DFT results

r²SCAN gives Hf_In with added H near the a-HfO2/a-In3GaZn2O8 interface (within non-crystalline In3GaZn2O8, 3.1 Å from interface no. 1) (remark: one site in one model; not checked against measurements) a reaction energy of passivation with H2 as the atomic reservoir, E_F at midgap of amorphous In3GaZn2O8 (negative if exothermic) of -0.94 eV.